With PBEsol, we obtain for SrFePt intermetallic (Imma, no. 74) (uniaxially strained by +1.2% along [100]) a density of states within about 0.2 eV of the Fermi level of 0.808 states/eV per atom, a spin polarisation near the Fermi level of -53.86 %, a largest spin moment on one atom of 2.639 μB, an energy relative to the unstrained cell of 0.932 meV/atom and a uniaxial stress, positive in tension of 1.155 GPa. With RPBE, we obtain for BeCo2Ge (beryllium cobalt germanide) (Fm-3m, no. 225) a calculated band gap of 0.0 eV. With LDA, we obtain for GeHfSi (F222, no. 22) a calculated band gap of 0.0 eV. Calculations on HfRuN2 (hafnium ruthenium nitride) (P-6m2, no. 187) with PBEsol yield a density of 11.93 g/cm³, a mean distance to the nearest neighbour of 2.199 Å, a lattice constant a of 3.096 Å, a lattice constant c of 5.157 Å and a mean distance from the Ru site to its 6 nearest neighbours of 2.193 Å. With PBE, we obtain for CoNi2TeO6 (R3) (+3% biaxial strain in the (0001) plane) a largest spin moment on one atom of 2.508 μB, an energy relative to the unstrained cell of 15.68 meV/atom and a mean in-plane stress, positive in tension of 7.918 GPa. With PBEsol, we obtain for ordered Al0.5In0.5N (P4/mmm, no. 123) (using the ScInN2 cell parameters) an elastic constant C33 of 173.1 GPa, an elastic constant C44 of 150.3 GPa, a Poisson's ratio (Hill average) of 0.206, a longitudinal speed of sound in a polycrystal of 6.544 km/s, a transverse speed of sound in a polycrystal of 3.982 km/s and an elastic Debye temperature of 571.1 K. With GLLB-SC, we obtain for PbFCl-type OSZr (under biaxial strain of -3.6% in the (110) plane, other dimensions fixed) a hole mass (harmonic mean over directions) of 0.538 m_e. With PBE, we obtain for Li2AuAl3O6 (lithium gold aluminum oxide) (C2/m, no. 12) a formation energy of -2.3 eV/atom. Calculations on SrCu3AuSb2 (strontium copper gold antimonide) (R3m, no. 160) with PBEsol yield a formation energy of -0.2 eV/atom. With PBEsol, we obtain for Nb4MoN5 (niobium molybdenum nitride) (R-3m, no. 166) (under 10 GPa pressure) a lattice constant a of 3.069 Å, a lattice constant c of 37.12 Å, a density of 8.844 g/cm³, a mean distance to the nearest neighbour of 2.155 Å, a shortest distance from N to its first shell of neighbours of 2.143 Å and a longest distance from N to its first shell of neighbours of 2.179 Å. Calculations on monoclinic AlNbO4 (uniaxially strained by -2.4% along [100]) with PBEsol yield an energy relative to the unstrained cell of 5.085 meV/atom and a uniaxial stress, positive in tension of -5.582 GPa. With PBEsol, we obtain for AlB2P2Sb (P3m1, no. 156) a calculated smallest direct gap of 0.484 eV.